| formula | space group | case | method | remark | result |
|---|---|---|---|---|---|
| amorphous In-Ga-Zn oxide (In:Ga:Zn = 10:1:1) | - | In atom (bonded to 5 O; to 6 O without the defect; 2.79 Å from the defect) at an O vacancy with one H 2.1 Å away (charge -1; as H on metal; the missing O was bonded to 3 In and 1 Zn; the metals nearest to the vacant site are In at 1.6 Å, In at 1.8 Å, Zn at 2.4 Å, In at 2.8 Å and In at 3.5 Å) | HSE06 on r²SCAN geometries | such values missed their lab check, which had only other elements; a learned potential made the glass; it may ionize in a larger cell; metals trap two of the electrons, and in HSE06 such forms are almost never as stable as charge +1 | quadrupole coupling C_Q of ¹¹⁵In -325 MHz |
| α-Al$_2$O$_3$ | R$\bar{3}$c | Mg substitutional on Al paired with a Ca substitutional on Al (MgAl–CaAl), charge -1, spin 1/2, about C1 symmetry, nucleus: Al with 6 O at 1.85 to 1.98 Å, 1.85 Å from the atom with the most spin | PBEsol on HSE06 geometries | the isotropic part lacks core polarization | isotropic ²⁷Al hyperfine coupling a -10.4 MHz; axial ²⁷Al hyperfine coupling b (A∥ = a + 2b) 0.88 MHz |